At the LDA level, a neutral germanium-on-sulfur antisite (next to 1 Cr, 1 Cu and 2 Ge) in CuCrGeS4 (space group C2/m) (28 atoms/cell) (remark: doubtful: the moment doesn't fit the electron count, so bands are partly filled on this k-mesh) shows a net spin magnetic moment per cell of 1.256 μB and a maximum local spin moment of 2.898 μB.
At the r2SCAN level, S substituting for Br in Ba2AuO2Br (space group R-3m) (1 in 4) shows a net spin magnetic moment per cell of 1 μB and a maximum local spin moment of 0.197 μB.